Relaxed structures from a DFT study of a free-standing (100) film of 6 cation layers cut from polar orthorhombic (Pca21) ZrO2; polar axis c, 1×2 cell, bare, doped with 1 Ce for Zr per 51 Å² cell

They can include metastable forms, forms that only their symmetry keeps from distorting, and reference structures, such as a clean host or a free molecule. Many lattices were held, and may come from another functional. Learned potentials proposed many of the starting structures, and made any amorphous part.

A film (1 Ce, 48 O and 23 Zr atoms), relaxed in r2SCAN+rVV10:
72
Lattice="5.0622 0 0 0 10.1693 0 0 0 29.4" pbc="T T F"
O 2.519 2.48 6.997
O 2.514 7.559 6.997
O 0.03 0.073 7.142
O 0.027 5.153 7.151
Zr 1.317 3.759 7.93
Zr 1.314 8.844 7.925
Zr 3.782 1.269 8.07
Zr 3.778 6.353 8.074
O 4.902 2.783 8.816
O 4.896 7.87 8.807
O 2.46 5.036 9.017
O 2.463 10.121 9.005
O 2.459 2.505 9.607
O 2.455 7.589 9.609
O 4.876 0.303 9.858
O 4.872 5.393 9.87
Zr 3.764 3.771 10.547
Zr 3.765 8.856 10.541
Zr 1.335 1.242 10.793
Zr 1.337 6.325 10.801
O 0.287 2.92 11.469
O 0.288 8.004 11.46
O 2.688 5.05 11.788
O 2.685 10.136 11.772
O 2.699 2.514 12.208
O 2.697 7.596 12.212
O 0.29 0.395 12.544
O 0.293 5.483 12.562
Zr 1.359 3.771 13.197
Zr 1.354 8.855 13.191
Zr 3.757 1.236 13.468
Zr 3.751 6.318 13.479
O 4.814 2.949 14.125
O 4.804 8.034 14.108
O 2.406 5.055 14.483
O 2.411 10.141 14.455
O 2.408 2.519 14.845
O 2.401 7.596 14.856
O 4.812 0.399 15.194
O 4.805 5.494 15.223
Zr 3.759 8.86 15.848
Zr 3.757 3.779 15.859
Zr 1.35 1.229 16.111
Zr 1.352 6.31 16.142
O 0.265 2.903 16.812
O 0.291 8.006 16.785
O 2.691 5.062 17.132
O 2.692 10.149 17.077
O 2.699 2.531 17.509
O 2.711 7.608 17.536
O 0.276 0.342 17.817
O 0.256 5.423 17.866
Zr 1.366 3.784 18.546
Zr 1.36 8.881 18.505
Zr 3.804 1.285 18.737
Zr 3.756 6.311 18.794
O 5.017 2.749 19.545
O 4.996 7.838 19.521
O 2.468 0.03 19.657
O 2.363 5.14 19.744
O 2.516 2.55 20.216
O 2.499 7.698 20.254
O 4.903 0.229 20.442
O 4.804 5.388 20.539
Zr 1.294 1.299 21.253
Zr 1.169 6.555 21.286
Zr 3.725 9.013 21.252
Ce 3.676 3.909 21.558
O 5.031 7.861 22.231
O 2.514 0.095 22.278
O 0.224 2.649 22.286
O 2.313 5.374 22.403

A film (1 Ce, 48 O and 23 Zr atoms), relaxed in r2SCAN+rVV10:
72
Lattice="5.0622 0 0 0 10.1693 0 0 0 29.4" pbc="T T F"
O 2.503 2.476 6.988
O 2.501 7.558 6.987
O 0.016 0.072 7.139
O 0.015 5.155 7.143
Zr 1.303 3.756 7.92
Zr 1.302 8.841 7.918
Zr 3.765 1.267 8.064
Zr 3.764 6.352 8.065
O 4.882 2.786 8.801
O 4.879 7.873 8.797
O 2.446 5.034 9.009
O 2.446 10.119 9.004
O 2.441 2.502 9.597
O 2.44 7.587 9.596
O 4.857 0.309 9.859
O 4.856 5.395 9.863
Zr 3.75 3.768 10.535
Zr 3.75 8.852 10.533
Zr 1.324 1.239 10.789
Zr 1.327 6.322 10.792
O 0.28 8.008 11.447
O 0.28 2.926 11.45
O 2.677 5.046 11.78
O 2.674 10.13 11.774
O 2.687 2.508 12.196
O 2.688 7.592 12.195
O 0.283 0.404 12.549
O 0.287 5.49 12.556
Zr 1.345 3.765 13.184
Zr 1.344 8.852 13.18
Zr 3.737 1.231 13.466
Zr 3.74 6.317 13.467
O 4.784 2.962 14.094
O 4.78 8.05 14.09
O 2.389 5.052 14.471
O 2.387 10.136 14.464
O 2.386 2.51 14.833
O 2.384 7.595 14.829
O 4.781 0.424 15.211
O 4.782 5.507 15.221
Zr 3.74 3.772 15.838
Zr 3.736 8.858 15.835
Zr 1.335 1.231 16.123
Zr 1.351 6.306 16.118
O 0.289 8.028 16.749
O 0.289 2.959 16.761
O 2.694 5.056 17.114
O 2.684 10.141 17.098
O 2.688 2.522 17.515
O 2.693 7.586 17.5
O 0.274 0.371 17.846
O 0.301 5.496 17.88
Zr 1.36 3.815 18.521
Zr 1.323 8.833 18.496
Zr 3.748 1.226 18.738
Zr 3.758 6.333 18.794
O 4.925 2.817 19.45
O 4.811 7.998 19.457
O 2.516 5.017 19.733
O 2.386 10.163 19.673
O 2.379 7.618 20.229
O 2.488 2.486 20.265
O 4.799 0.311 20.513
O 4.92 5.338 20.517
Zr 3.826 3.774 21.186
Zr 3.654 8.962 21.175
Zr 1.267 1.257 21.326
Ce 1.302 6.334 21.697
O 0.087 2.66 22.188
O 4.776 7.719 22.265
O 2.368 10.084 22.294
O 2.631 4.875 22.413

A film (1 Ce, 48 O and 23 Zr atoms), relaxed in r2SCAN+rVV10:
72
Lattice="5.0622 0 0 0 10.1693 0 0 0 29.2" pbc="T T F"
O 5.059 0.075 7.025
O 2.526 2.614 7.025
O 5.057 5.157 7.022
O 2.528 7.702 7.022
Zr 3.793 1.345 7.968
Zr 1.261 3.887 7.965
Zr 3.793 6.43 7.963
Zr 1.264 8.972 7.965
O 2.528 0.074 8.908
O 5.057 2.618 8.908
O 2.526 5.16 8.902
O 5.059 7.701 8.901
O 5.059 0.075 9.643
O 2.526 2.617 9.643
O 5.057 5.16 9.638
O 2.528 7.702 9.638
Zr 1.262 1.346 10.618
Zr 3.795 3.888 10.615
Zr 1.262 6.431 10.611
Zr 3.791 8.974 10.615
O 2.526 0.074 11.618
O 5.058 2.616 11.618
O 2.526 5.158 11.609
O 5.057 7.701 11.609
O 5.056 0.074 12.238
O 2.528 2.616 12.238
O 5.058 5.158 12.23
O 2.525 7.701 12.23
Zr 3.793 1.346 13.247
Zr 1.262 3.89 13.24
Zr 3.793 6.431 13.236
Zr 1.262 8.972 13.241
O 2.533 5.157 14.249
O 5.056 7.702 14.249
O 2.524 0.077 14.263
O 0.003 2.613 14.263
O 5.055 0.074 14.85
O 2.534 2.615 14.85
O 0.002 5.156 14.837
O 2.524 7.703 14.837
Zr 1.262 1.346 15.86
Zr 3.802 3.891 15.859
Zr 1.262 6.431 15.859
Zr 3.785 8.97 15.859
O 2.519 0.071 16.885
O 0.001 2.617 16.885
O 2.546 5.169 16.856
O 5.038 7.689 16.856
O 5.058 0.08 17.483
O 2.524 2.608 17.483
O 0.007 5.152 17.47
O 2.513 7.705 17.47
Zr 3.791 1.344 18.5
Zr 1.239 3.849 18.491
Zr 3.791 6.429 18.45
Zr 1.281 9.008 18.49
O 2.507 5.158 19.437
O 0.014 7.699 19.437
O 2.602 0.028 19.497
O 4.981 2.659 19.497
O 0.059 0.041 20.165
O 2.461 2.647 20.165
O 5.029 5.195 20.155
O 2.554 7.662 20.155
Zr 3.72 3.958 21.067
Zr 1.26 6.429 21.089
Zr 3.863 8.899 21.067
Ce 1.26 1.344 21.416
O 2.464 5.16 22.077
O 0.057 7.697 22.077
O 4.853 2.728 22.178
O 2.729 10.128 22.178

A film (1 Ce, 48 O and 23 Zr atoms), relaxed in r2SCAN+rVV10:
72
Lattice="5.0622 0 0 0 10.1693 0 0 0 29.5" pbc="T T F"
O 2.528 2.416 7.001
O 2.54 7.515 7.003
O 0.05 5.104 7.142
O 0.042 0.01 7.164
Zr 1.331 3.704 7.931
Zr 1.335 8.787 7.943
Zr 3.792 1.213 8.08
Zr 3.802 6.299 8.072
O 4.909 2.732 8.808
O 4.922 7.809 8.832
O 2.484 4.984 9.004
O 2.474 10.069 9.031
O 2.468 2.451 9.61
O 2.474 7.538 9.61
O 4.886 0.255 9.883
O 4.897 5.329 9.856
Zr 3.781 3.717 10.543
Zr 3.777 8.802 10.556
Zr 1.354 1.188 10.809
Zr 1.348 6.276 10.794
O 0.309 2.87 11.457
O 0.297 7.949 11.486
O 2.7 5.002 11.765
O 2.702 10.082 11.804
O 2.719 2.46 12.21
O 2.715 7.552 12.203
O 0.305 5.427 12.54
O 0.309 0.352 12.576
Zr 1.372 3.717 13.189
Zr 1.375 8.805 13.201
Zr 3.761 1.183 13.49
Zr 3.774 6.271 13.459
O 4.816 2.899 14.102
O 4.822 7.993 14.146
O 2.429 5.01 14.435
O 2.416 10.089 14.505
O 2.409 2.461 14.846
O 2.401 7.561 14.821
O 4.814 0.369 15.245
O 4.823 5.444 15.185
Zr 3.779 3.726 15.837
Zr 3.756 8.812 15.85
Zr 1.365 6.266 16.105
Zr 1.357 1.196 16.16
O 0.337 2.903 16.773
O 0.238 7.925 16.874
O 2.683 4.995 17.033
O 2.708 10.112 17.171
O 2.718 7.567 17.429
O 2.753 2.478 17.506
O 0.292 5.376 17.808
O 0.24 0.327 17.908
Zr 1.428 3.783 18.461
Zr 1.439 8.862 18.512
Zr 3.934 6.469 18.724
Zr 3.724 1.199 18.855
O 4.964 2.787 19.504
O 2.497 5.229 19.582
O 0.231 7.731 19.594
O 2.177 0.144 19.825
O 2.776 7.77 20.059
O 2.429 2.714 20.168
O 4.878 5.453 20.546
O 4.597 0.367 20.654
Zr 1.467 6.482 21.076
Zr 0.949 1.684 21.211
Zr 3.664 4.028 21.213
Ce 3.111 9.279 21.746
O 2.434 5.167 22.231
O 4.901 2.907 22.265
O 1.483 8.06 22.32
O 2.146 0.759 22.499

A film (1 Ce, 48 O and 23 Zr atoms), relaxed in r2SCAN+rVV10:
72
Lattice="5.0622 0 0 0 10.1693 0 0 0 29.5" pbc="T T F"
O 2.435 2.489 6.999
O 2.45 7.591 7.008
O 5.019 5.18 7.145
O 5.011 0.085 7.163
Zr 1.239 3.779 7.928
Zr 1.243 8.864 7.942
Zr 3.699 1.289 8.08
Zr 3.711 6.374 8.077
O 4.814 2.809 8.806
O 4.833 7.885 8.835
O 2.392 5.056 9.002
O 2.383 10.143 9.032
O 2.373 2.526 9.605
O 2.386 7.611 9.618
O 4.795 0.332 9.884
O 4.805 5.406 9.86
Zr 3.685 3.791 10.543
Zr 3.689 8.878 10.558
Zr 1.266 1.263 10.808
Zr 1.253 6.353 10.799
O 0.216 2.943 11.458
O 0.21 8.032 11.489
O 2.603 5.076 11.763
O 2.616 10.159 11.804
O 2.631 2.536 12.196
O 2.626 7.628 12.221
O 0.21 5.507 12.544
O 0.224 0.43 12.583
Zr 1.279 3.796 13.181
Zr 1.288 8.88 13.21
Zr 3.672 1.263 13.484
Zr 3.689 6.353 13.477
O 4.707 2.994 14.103
O 4.756 8.059 14.156
O 2.346 5.083 14.436
O 2.323 10.166 14.501
O 2.284 2.549 14.805
O 2.35 7.626 14.868
O 4.746 5.537 15.206
O 4.707 0.442 15.253
Zr 3.638 3.838 15.809
Zr 3.696 8.871 15.897
Zr 1.292 1.229 16.106
Zr 1.242 6.416 16.164
O 0.099 2.864 16.805
O 0.252 8.12 16.855
O 2.67 0.037 17.143
O 2.589 5.131 17.074
O 2.575 2.59 17.373
O 2.667 7.693 17.584
O 0.157 5.441 17.802
O 0.346 0.475 17.964
Zr 1.208 3.767 18.45
Zr 3.74 1.429 18.611
Zr 1.42 9.047 18.722
Zr 3.703 6.352 18.755
O 4.692 2.973 19.479
O 0.065 7.722 19.517
O 2.289 5.11 19.621
O 2.942 10.15 19.778
O 2.179 2.545 19.988
O 2.613 7.6 20.296
O 4.696 5.37 20.55
O 0.465 10.081 20.59
Zr 3.408 3.891 21.068
Zr 1.23 6.356 21.241
Zr 4.098 8.761 21.202
Ce 1.869 1.082 21.747
O 3.605 2.254 22.2
O 2.185 4.955 22.247
O 0.181 7.624 22.32
O 2.877 9.656 22.501

A film (1 Ce, 48 O and 23 Zr atoms), relaxed in r2SCAN+rVV10:
72
Lattice="5.0622 0 0 0 10.1693 0 0 0 29.4" pbc="T T F"
O 2.492 2.475 6.988
O 2.494 7.56 6.988
O 0.007 0.076 7.148
O 0.008 5.161 7.148
Zr 1.295 3.757 7.922
Zr 1.296 8.842 7.921
Zr 3.755 1.271 8.069
Zr 3.756 6.356 8.069
O 4.866 2.797 8.798
O 4.869 7.881 8.799
O 2.435 5.038 9.013
O 2.434 10.122 9.012
O 2.426 2.507 9.595
O 2.432 7.59 9.595
O 4.84 0.324 9.871
O 4.843 5.407 9.87
Zr 3.737 3.773 10.534
Zr 3.742 8.855 10.535
Zr 1.317 1.244 10.796
Zr 1.32 6.328 10.795
O 0.272 2.937 11.446
O 0.284 8.027 11.443
O 2.67 5.048 11.787
O 2.669 10.135 11.785
O 2.673 2.512 12.189
O 2.688 7.596 12.193
O 0.281 0.42 12.566
O 0.285 5.508 12.559
Zr 1.329 3.771 13.183
Zr 1.342 8.856 13.178
Zr 3.725 1.242 13.467
Zr 3.733 6.318 13.476
O 4.74 2.994 14.073
O 4.777 8.06 14.084
O 2.372 5.058 14.481
O 2.373 10.145 14.481
O 2.343 2.516 14.814
O 2.386 7.607 14.824
O 4.754 0.457 15.233
O 4.771 5.521 15.226
Zr 3.705 3.764 15.833
Zr 3.735 8.875 15.83
Zr 1.348 1.224 16.134
Zr 1.342 6.332 16.111
O 0.273 2.957 16.725
O 0.311 8.111 16.726
O 2.716 5.082 17.128
O 2.667 10.106 17.136
O 2.735 2.449 17.467
O 2.678 7.6 17.521
O 0.292 5.645 17.848
O 0.289 0.426 17.902
Zr 1.322 8.869 18.516
Ce 1.29 3.809 18.621
Zr 3.72 1.18 18.8
Zr 3.746 6.377 18.786
O 4.805 8.005 19.445
O 4.712 2.806 19.536
O 2.576 5.095 19.836
O 2.397 10.128 19.756
O 2.398 7.595 20.302
O 2.409 2.478 20.456
O 5.024 5.231 20.508
O 4.843 0.25 20.578
Zr 3.788 3.793 21.326
Zr 3.746 8.878 21.269
Zr 1.348 6.277 21.449
Zr 1.283 1.17 21.485
O 5.041 7.637 22.165
O 0.019 2.591 22.262
O 2.558 5.03 22.412
O 2.476 10.026 22.386

A film (1 Ce, 48 O and 23 Zr atoms), relaxed in r2SCAN+rVV10:
72
Lattice="5.0622 0 0 0 10.1693 0 0 0 29.4" pbc="T T F"
O 2.495 2.464 6.989
O 2.495 7.55 6.989
O 0.006 0.056 7.14
O 0.007 5.142 7.137
Zr 1.295 3.747 7.919
Zr 1.295 8.831 7.922
Zr 3.759 1.256 8.065
Zr 3.759 6.341 8.063
O 4.879 2.772 8.803
O 4.877 7.857 8.807
O 2.441 5.025 9.001
O 2.44 10.11 9.005
O 2.438 2.493 9.6
O 2.432 7.58 9.598
O 4.854 0.294 9.858
O 4.854 5.378 9.853
Zr 3.746 3.76 10.536
Zr 3.74 8.845 10.537
Zr 1.316 1.232 10.79
Zr 1.314 6.316 10.787
O 0.273 2.913 11.453
O 0.259 7.99 11.464
O 2.663 5.041 11.766
O 2.662 10.124 11.773
O 2.684 2.504 12.203
O 2.674 7.589 12.196
O 0.268 0.387 12.546
O 0.267 5.47 12.543
Zr 1.343 3.766 13.182
Zr 1.329 8.845 13.185
Zr 3.736 1.225 13.469
Zr 3.735 6.318 13.462
O 4.807 2.929 14.106
O 4.778 8.032 14.122
O 2.388 5.056 14.452
O 2.377 10.142 14.459
O 2.402 2.513 14.843
O 2.356 7.603 14.821
O 4.785 0.394 15.22
O 4.785 5.482 15.198
Zr 3.756 3.765 15.844
Zr 3.692 8.864 15.843
Zr 1.327 1.252 16.113
Zr 1.329 6.306 16.111
O 0.291 2.936 16.772
O 0.114 7.925 16.862
O 2.665 0.007 17.11
O 2.695 5.048 17.071
O 2.702 2.518 17.549
O 2.54 7.672 17.453
O 0.377 5.408 17.832
O 0.254 0.408 17.861
Zr 1.32 8.964 18.523
Zr 1.381 3.774 18.552
Zr 3.761 1.272 18.828
Ce 3.808 6.407 18.764
O 4.891 2.887 19.484
O 4.905 8.112 19.58
O 2.432 0.003 19.739
O 2.432 5.035 19.796
O 2.491 2.514 20.34
O 2.452 7.643 20.412
O 4.847 0.353 20.587
O 4.942 5.354 20.615
Zr 3.784 3.862 21.306
Zr 3.781 8.959 21.333
Zr 1.306 1.284 21.437
Zr 1.338 6.345 21.497
O 0.055 2.688 22.233
O 0.016 7.742 22.256
O 2.495 0.002 22.377
O 2.557 5.067 22.411

A film (1 Ce, 48 O and 23 Zr atoms), relaxed in r2SCAN+rVV10:
72
Lattice="5.0622 0 0 0 10.1693 0 0 0 29.4" pbc="T T F"
O 2.506 2.438 6.999
O 2.504 7.535 6.996
O 0.005 5.117 7.142
O 0.004 0.027 7.161
Zr 1.298 3.724 7.921
Zr 1.296 8.804 7.938
Zr 3.761 1.234 8.08
Zr 3.764 6.322 8.072
O 4.898 2.736 8.825
O 4.888 7.827 8.85
O 2.442 5.007 8.982
O 2.444 10.089 9.01
O 2.446 2.471 9.609
O 2.421 7.566 9.593
O 4.863 0.262 9.894
O 4.85 5.35 9.856
Zr 3.748 3.738 10.544
Zr 3.702 8.843 10.552
Zr 1.302 1.251 10.811
Zr 1.289 6.316 10.785
O 0.273 2.911 11.482
O 0.113 7.901 11.565
O 2.667 5.027 11.726
O 2.657 10.154 11.802
O 2.691 2.508 12.231
O 2.538 7.659 12.151
O 0.381 5.431 12.544
O 0.267 0.438 12.591
Zr 1.363 3.748 13.232
Zr 1.324 8.934 13.228
Zr 3.729 1.263 13.536
Ce 3.774 6.388 13.454
O 4.765 3.016 14.133
O 4.766 8.25 14.203
O 2.36 0.012 14.526
O 2.322 5.032 14.594
O 2.388 2.517 14.89
O 2.341 7.663 14.912
O 4.734 0.529 15.315
O 4.789 5.533 15.329
Zr 3.716 3.803 15.908
Zr 3.719 8.919 15.936
Zr 1.32 1.281 16.202
Zr 1.359 6.336 16.216
O 0.292 3.015 16.823
O 0.265 8.07 16.833
O 2.654 0.017 17.189
O 2.718 5.094 17.21
O 2.672 2.549 17.595
O 2.667 7.634 17.605
O 0.252 0.422 17.933
O 0.309 5.532 17.963
Zr 1.324 3.826 18.6
Zr 1.306 8.905 18.586
Zr 3.732 1.269 18.854
Zr 3.749 6.352 18.852
O 4.847 2.898 19.515
O 4.836 7.992 19.525
O 2.418 0.002 19.786
O 2.443 5.084 19.798
O 2.438 2.534 20.373
O 2.433 7.616 20.376
O 4.858 0.296 20.589
O 4.878 5.373 20.591
Zr 3.758 3.853 21.32
Zr 3.754 8.934 21.318
Zr 1.292 1.253 21.461
Zr 1.299 6.339 21.472
O 0.012 2.658 22.24
O 0.006 7.74 22.241
O 2.499 5.057 22.404
O 2.488 10.14 22.395

A film (1 Ce, 48 O and 23 Zr atoms), relaxed in r2SCAN+rVV10:
72
Lattice="5.0622 0 0 0 10.1693 0 0 0 29.4" pbc="T T F"
O 2.507 2.46 7.002
O 2.491 7.53 7.002
O 0.014 0.049 7.142
O 0.005 5.121 7.155
Zr 1.301 3.734 7.937
Zr 1.294 8.819 7.93
Zr 3.768 1.245 8.072
Zr 3.758 6.326 8.076
O 4.895 2.749 8.836
O 4.872 7.845 8.81
O 2.444 5.012 9.019
O 2.452 10.096 8.998
O 2.444 2.482 9.608
O 2.427 7.567 9.611
O 4.868 0.268 9.857
O 4.859 5.362 9.871
Zr 3.738 8.835 10.541
Zr 3.749 3.748 10.553
Zr 1.311 1.228 10.793
Zr 1.314 6.303 10.805
O 0.264 2.894 11.498
O 0.244 7.963 11.472
O 2.67 5.037 11.783
O 2.661 10.123 11.759
O 2.697 2.506 12.197
O 2.662 7.582 12.211
O 0.268 0.367 12.544
O 0.265 5.448 12.574
Zr 1.37 3.762 13.201
Zr 1.32 8.831 13.193
Zr 3.744 1.22 13.462
Zr 3.74 6.332 13.477
O 4.771 8.025 14.12
O 4.936 2.846 14.218
O 2.376 10.117 14.425
O 2.389 5.078 14.49
O 2.513 2.577 14.788
O 2.363 7.595 14.863
O 4.674 0.352 15.2
O 4.786 5.523 15.238
Zr 3.734 3.856 15.876
Zr 3.691 8.84 15.884
Ce 1.275 1.308 16.12
Zr 1.333 6.339 16.177
O 0.273 8.07 16.787
O 0.254 3.137 16.89
O 2.692 5.095 17.156
O 2.708 10.118 17.214
O 2.682 2.576 17.629
O 2.654 7.597 17.566
O 0.311 5.577 17.946
O 0.224 0.391 17.965
Zr 1.314 3.851 18.625
Zr 1.32 8.892 18.568
Zr 3.754 6.372 18.834
Zr 3.709 1.257 18.873
O 4.877 2.86 19.545
O 4.813 8.016 19.506
O 2.367 0.013 19.798
O 2.477 5.093 19.783
O 2.41 7.626 20.345
O 2.451 2.54 20.4
O 4.807 0.314 20.629
O 4.922 5.346 20.553
Zr 3.776 3.853 21.32
Zr 3.728 8.935 21.32
Zr 1.274 1.261 21.464
Zr 1.302 6.343 21.463
O 5.042 7.719 22.224
O 0.021 2.677 22.266
O 2.523 5.08 22.39
O 2.45 10.126 22.398

A film (1 Ce, 48 O and 23 Zr atoms), relaxed in r2SCAN+rVV10:
72
Lattice="5.0622 0 0 0 10.1693 0 0 0 29.1" pbc="T T F"
O 0.013 0.093 6.988
O 2.544 2.633 6.988
O 0.014 5.176 6.976
O 2.543 7.718 6.976
Zr 3.809 1.363 7.931
Zr 1.275 3.907 7.924
Zr 3.809 6.448 7.918
Zr 1.281 8.988 7.924
O 2.545 0.089 8.87
O 0.016 2.633 8.87
O 2.551 5.171 8.859
O 0.01 7.72 8.859
O 0.013 0.093 9.606
O 2.548 2.628 9.606
O 0.02 5.173 9.589
O 2.542 7.717 9.588
Zr 1.275 1.365 10.582
Zr 3.811 3.911 10.568
Zr 1.276 6.45 10.575
Zr 3.802 8.988 10.568
O 2.543 0.089 11.582
O 0.017 2.647 11.582
O 2.561 5.187 11.567
O 5.062 7.72 11.567
O 0.013 0.098 12.203
O 2.546 2.639 12.204
O 0.031 5.192 12.174
O 2.528 7.714 12.173
Zr 3.805 1.362 13.203
Zr 1.251 3.894 13.204
Zr 3.805 6.447 13.185
Zr 1.297 8.999 13.202
O 2.51 0.148 14.23
O 0.03 2.585 14.23
O 2.509 5.187 14.203
O 0.033 7.715 14.204
O 4.989 5.102 14.749
O 2.613 7.8 14.749
O 0.006 0.084 14.832
O 2.532 2.65 14.833
Zr 3.801 3.861 15.849
Zr 3.803 9.039 15.848
Zr 1.271 1.365 15.851
Ce 1.271 6.45 15.863
O 2.53 0.077 16.861
O 0.012 2.654 16.861
O 2.618 5.097 16.953
O 4.984 7.802 16.952
O 0.028 0.148 17.49
O 2.513 2.581 17.491
O 0.035 5.19 17.543
O 2.504 7.708 17.544
Zr 3.798 1.362 18.507
Zr 1.295 3.89 18.511
Zr 3.798 6.446 18.543
Zr 1.239 9.003 18.512
O 2.535 0.089 19.474
O 0.001 2.634 19.474
O 2.51 5.188 19.515
O 0.024 7.706 19.515
O 0.006 0.082 20.203
O 2.53 2.641 20.203
O 5.041 5.184 20.25
O 2.555 7.708 20.251
Zr 1.269 1.36 21.143
Zr 3.791 3.903 21.173
Zr 1.268 6.445 21.176
Zr 3.809 8.987 21.174
O 2.538 0.103 22.094
O 0 2.619 22.094
O 2.523 5.16 22.124
O 0.014 7.73 22.124
